DFT results

compound & case & method & remark & ΔE$_{removal}$ at the most favorable site found, with any ligands drawn from the surface [eV] \\
\hline
Si0.5Ge0.5(100)-(2×1), with one H on each dimer atom, after replacing 3.3 H per nm² by I & removal of one surface atom as GeI(g), 1.23 nm² cell & rev-vdW-DF2//r2SCAN+rVV10 & not checked against measurements; an upper bound; one random arrangement of the alloy & 4.78 \\
Si(110)-H surface with 1.6 nm⁻² of additional adsorbed H on top of one H per top Si atom & removal of one surface atom as SiH2(g), 1.25 nm² cell & RPBE//r2SCAN+rVV10 & not checked against measurements; a rebuilt layer, which a real surface needn't reach; an upper bound & 2.98 \\